the reaction CH3CH2CH2N(CH3)CH3* → CH3CHCH2N(CH3)CH3* + H* on Ni/Si-terminated NiSi(111) was studied in rev-vdW-DF2, where its C-H bond length in the transition state (breaking bond) equals 1.67 Å, its absolute value of the transition-state imaginary frequency, frozen slab equals 665 cm⁻¹, its net QTAIM charge on the adsorbate in the transition state equals -0.39 e and its zero-point vibrational energy correction to the forward reaction barrier equals -0.16 eV.
Within r2SCAN-D4//ωB97X-D3(BJ), gaseous MnCl(CO)3 (name: tricarbonylchloromanganese) is found to have a relative electronic energy of the quintet (singlet = 0) of 0.95 eV and a relative electronic energy of the triplet (singlet = 0) of 0.88 eV.
boron substituting for a single silicon atom 0.6 Å beneath the nickel-terminated (100) surface of delta-Ni2Si (unit cell with b < a < c) was studied in rev-vdW-DF2 (remark: this method missed its lab check on pure metals; the clean slab may be magnetic), where its B-on-Si defect formation energy E_f (chemical potentials: gas-phase BH3 − 3/2 H2 for B, elemental solid for Si) equals 0.45 eV.
Within r2SCAN+rVV10, the ligand transfer F* + GeCl4 → Cl* + GeFCl3, which hands Cl to a top Hf atom (originally bonded to 5 F and 3 O) on fluorinated (-111) facet of m-HfO2 carrying 18.3 F per square nanometre (A = 1.31 nm² per surface cell) (remark: other bonds change too; the product has a lower form; the starting site has a lower form; the surface is metastable, as it has a lower form) is found to have a product-state length of the new Cl-Hf bond of 2.60 Å.
Tetrakis(dimethylamido)hafnium adsorbed on a full inhibitor layer of bis(dimethylamino)dimethylsilane (bound by SiMe2(NMe2)2 + H* → SiC4H12N* + C2H7N; 3.1 per nm²), less one molecule per cell, on a-Ta2O5 with a surface OH coverage of 4.7 per nm² (slab cell with a surface area of 1.27 nm²) was studied in transition-state theory on ωB97M-V//r2SCAN+rVV10 (remark: not checked against measurements; one patch of a glass that a learned potential made; the slab has a lower form; with estimated vibrations), where its Arrhenius Ea for molecular desorption at 250 °C equals 0.92 eV, its log10 of the molecular desorption rate constant in s⁻¹ at 150 °C equals 8.1, its log10 of the molecular desorption rate constant in s⁻¹ at 250 °C equals 10.2 and its log10 of the molecular desorption rate constant in s⁻¹ at 350 °C equals 11.6.
the gas-phase dissociative ionization e⁻ + InBr2 → InBr⁺ + Br + 2 e⁻ was studied in CCSD(T)//ωB97X-D3(BJ) (remark: not checked against measurements), where its 0 K thermochemical limit for the reaction equals 10.61 eV.
Within LDA, a bilayer of α-In2Se3 (fourfold side up) on α-In2Se3 (fourfold side down) in AbBcA BaCcB stacking (sites lettered from the bottom, anions in capitals, doped by two symmetric gates, carriers at 300 K, atoms held fixed) (remark: not checked against measurements) is found to have a share of the conduction electrons in layer 1 from the bottom at n2D = 0.3×10¹³ cm⁻² of 0.48, a share of the conduction electrons in layer 2 from the bottom at n2D = 0.3×10¹³ cm⁻² of 0.52, a share of the conduction electrons in layer 1 from the bottom at n2D = 1×10¹³ cm⁻² of 0.48, a share of the conduction electrons in layer 2 from the bottom at n2D = 1×10¹³ cm⁻² of 0.52, a share of the conduction electrons in layer 1 from the bottom at n2D = 3×10¹³ cm⁻² of 0.48 and a share of the conduction electrons in layer 2 from the bottom at n2D = 3×10¹³ cm⁻² of 0.52.
H_i in a-In-Ga-Zn-O (In:Ga:Zn = 3:2:1) (model 1 (174 atoms/cell)) was studied in HISS (remark: a learned potential made the glass; the activation energy is too high, to judge by measurements), where its effective long-range hopping barrier with the deepest site as energy zero, charge +1 equals 1.46 eV.
a zero-bias MIM junction of FE Hf0.5Zr0.5O2(111) (Pca2_1) with Ru(0001) on both sides (6 cation planes thick, ordered alloy, at -2% biaxial strain, hcp Ru strained to fit the film, abrupt single-domain model, polarization counted from cubic fluorite, at the interface that the polarization points away from) was studied in r2SCAN+rVV10 (remark: not checked against measurements), where its interlayer spacing between the last cation layer of the film and the first electrode layer equals 2.96 Å, its interface-plane rumpling on the electrode side equals 0.14 Å, its Bader charge per unit area of the electrode half nearer the interface equals 1.51 e/nm², its average net charge on the film's outermost oxygen atoms from Bader analysis equals -1.25 e and its maximum height of the film's O atoms above its outermost cation plane equals 1.02 Å.
the reaction SiH3(NSi2H6)(g) + e⁻ → SiH3⁺(g) + NSi2H6(g) + 2e⁻ was studied in r2SCAN-D4//ωB97X-D3(BJ) (remark: not checked against measurements), where its 0 K thermochemical limit for the reaction equals 12.63 eV.
Within rev-vdW-DF2//r2SCAN+rVV10, the reaction O-H* + Ru(tmm)(CO)3 → O-Ru(CO)3(tmm·H)* (Ru(tmm)(CO)3 = tricarbonyl(trimethylenemethane)ruthenium) on OH-functionalized 4H-SiC(0001) with one group on each top-layer Si atom (slab cell with a surface area of 0.98 nm²) (remark: not checked against measurements; on the hexagonally stacked one of this polytype's two terraces) is found to have a reaction energy with the products still adsorbed and the surface annealed, referenced to the separated reactants of 0.81 eV.
the conversion of aqueous [Ni(H2O)6]²⁺ to [Ni(C2H4N4)(OH)(H2O)4]⁺ by uptake of C2H3N4⁻ and loss of H2O (ligand, in any protonation state: 3-amino-1,2,4-triazole) was studied in PBE0-D3(BJ)/SMD//B3LYP-D4 with 12 explicit outer waters (remark: the same calculation in ωB97M-V/SMD missed its lab check; the method's mean absolute error on like measurements is 2.2 log units), where its decadic logarithm of the complexation constant at 25 °C equals 7.6.
Si on Zr's site next to interstitial F in monoclinic ZrO2 [P21/c] (charge -1, atom: F with 1 Si at 1.54 Å, part of the defect) was studied in HSE06 ΔSCF on r2SCAN geometries (remark: such values missed their lab check, which had only other elements), where its F 1s core-level binding energy shift relative to substitutional F on the O site in charge state +1 equals -0.62 eV.
Within r2SCAN+rVV10, wurtzite AlN:Si with 6.25% cation-site substitution and 2.08% of cation sites vacant for charge compensation ((0001) layer biaxially strained by 0%, one Al44Si3N48 quasirandom cell, no configurational averaging) is found to have a V per cation of 20.59 Å3, a c/a of 1.604, a mean wurtzite u value of 0.3816 and a σ∥ (mean in-plane stress, tensile positive) of 0.0 GPa.
Within r2SCAN, C on O's site with added F near the interface of amorphous SiO2 on amorphous InGaZnO4 (model 2) (2.0 Å into the amorphous InGaZnO4 from interface 1) (remark: one site in one model; a nearby site is lower; a lower state of another sort isn't counted; includes a wider rearrangement of the stack; not checked against measurements) is found to have an energy required to remove the F atom to a free neutral atom at fixed defect charge +2 of 3.94 eV.
P on Al's site in In3AlAs4 [P-43m] (an ordered alloy) was studied in HSE06 (remark: a charge may not be stable), where its FWHM at 300 K of the luminescence from hole capture by a centre of charge +1 equals 0.26 eV.
the protolytic elimination of H2 from SiH3N(CH3)2 + HI to form SiH2IN(CH3)2 in the gas phase was studied in transition-state theory with Eckart tunneling on PBE0-D3(BJ)//ωB97X-D3(BJ) (remark: the same calculation in ωB97M-V missed its lab check on rates), where its log₁₀ of the rate coefficient in cm³ molecule⁻¹ s⁻¹ at 100 °C in the high-pressure limit equals -26.1, its log₁₀ of the rate coefficient in cm³ molecule⁻¹ s⁻¹ at 200 °C in the high-pressure limit equals -23.4, its log₁₀ of the rate coefficient in cm³ molecule⁻¹ s⁻¹ at 300 °C in the high-pressure limit equals -21.6 and its log₁₀ of the rate coefficient in cm³ molecule⁻¹ s⁻¹ at 400 °C in the high-pressure limit equals -20.4.
Al diffusion along the Σ11 (113)[1-10] symmetric tilt grain boundary in fcc Cu was studied in RPBE (remark: the same calculation in r2SCAN missed its lab check), where its ΔE_seg (reference: most stable solute site in bulk Cu, negative = segregation favored) equals -0.06 eV.
Within r2SCAN+rVV10, orthorhombic Pca2_1 Hf0.5Zr0.5O2:Al (6.25% of cation sites) with compensating vacancies on 1.56% and additional uncompensated vacancies on 1.56% of the O sites (zero stress, one Hf15Zr15Al2O62 SQS supercell, coherent switching path through the t-phase) (remark: this method missed its lab check; the tetragonal structure is distorted; real films switch at far lower fields) is found to have a theoretical intrinsic coercivity from the steepest slope of the polarization-reversal path, forward of 11.6 MV/cm and an intrinsic coercive field for backward switching, from the steepest slope of the energy path of 4.3 MV/cm.
Slip by 1/6[11-2] on (111) in InSb [F-43m] (in the glide set, under 2% tensile biaxial strain in the plane) was studied in r2SCAN (remark: not checked against measurements), where its unstable SFE with out-of-plane relaxation only equals 840 mJ/m², its fraction of the full slip at which the generalized stacking fault energy peaks, relaxed only along the normal equals 0.5, its peak restoring shear stress from the GSFE curve, normal-only relaxation equals 10.07 GPa and its generalised stacking fault energy at complete slip, with relaxation restricted to the normal direction equals 40.4 mJ/m².
gaseous WCl4(NH2) (name: amidotetrachlorotungsten) was studied in binary-encounter-Bethe (BEB) theory on Hartree-Fock orbitals with an ωB97M-V threshold (remark: not checked against measurements; Hartree-Fock's electronic state may differ from DFT's), where its electron-impact ionisation rate coefficient for Maxwellian electrons at kT = 2 eV equals 3.1e-16 m³/s, its electron-impact ionisation rate coefficient for Maxwellian electrons at kT = 3 eV equals 2.9e-15 m³/s, its electron-impact ionisation rate coefficient for Maxwellian electrons at kT = 5 eV equals 2.1e-14 m³/s and its electron-impact ionisation rate coefficient for Maxwellian electrons at kT = 10 eV equals 1.2e-13 m³/s.
Within HISS, near-interface V_O, amorphous SiO2 on 1L MoS2 (interface 1, 2.7 Å into a-SiO2, site CN = 2 (Si), εF at VBM of ML-MoS2, μ set by the O2 molecule) (remark: one site in one model; not checked against measurements) is found to have a defect formation energy in charge state +1 of 6.14 eV and a defect formation energy in charge state 0 of 5.89 eV.
The etch step (*Ge)(*Si)(*SiH)SiF + HF(g) → (*Ge)(*Si)SiF2 + *SiH2 (HF breaking the Si-Si dimer bond; Ge in place of one of the site's Si neighbours) on Si(100)-(2×1):H with one H on each dimer atom (A = 1.18 nm² per surface cell) was studied in r2SCAN+rVV10, where its product-state length of the new Si-F bond equals 1.60 Å and its product-state length of the new Si-H bond equals 1.48 Å.
Al(Me-amd)(C2H5)2 adsorbed on Al/Sc-terminated Al3Sc(111) (Me-amd: N,N'-dimethylacetamidinate) was studied in detailed balance with unit sticking on optB88-vdW//rev-vdW-DF2 (remark: the same calculation in rev-vdW-DF2 missed its lab check on binding energies), where its log10 of the desorption rate constant in s⁻¹ at 200 °C equals 5.5, its log10 of the desorption rate constant in s⁻¹ at 300 °C equals 8.2 and its log10 of the desorption rate constant in s⁻¹ at 400 °C equals 10.0.